DFT results

Formula & Symmetry & Case & Theory & Remark & Result \\
\hline
BaCa2Au2 & Cmc21 & (110) surface, 8.3 Å film & LDA & doubtful & DOS within ~0.2 eV of E$_{F}$ 0.788 states/eV per atom \\
C3 Ge1 S3 Si2 Zn3 & P31m, trigonal & - & PBEsol & - & average high-frequency dielectric constant 8.008; isotropically averaged refractive index n(λ → ∞) 2.830 \\